Simulation summary

* Ba2CaMgAl2F14 (C2/c, monoclinic), electrons: r2SCAN + SOC thermopower at 900 K for a doping level of 1e+18 cm⁻³ -552 μV/K, thermopower at 900 K for a doping level of 1e+19 cm⁻³ -355 μV/K, thermopower at 900 K for a doping level of 1e+20 cm⁻³ -169 μV/K
* Be2SnGeP4 (I-4), holes: HSE06 + SOC thermopower at 900 K for a doping level of 1e+18 cm⁻³ 647 μV/K, thermopower at 900 K for a doping level of 1e+19 cm⁻³ 450 μV/K, thermopower at 900 K for a doping level of 1e+20 cm⁻³ 261 μV/K, thermopower at 900 K for a doping level of 1e+21 cm⁻³ 110 μV/K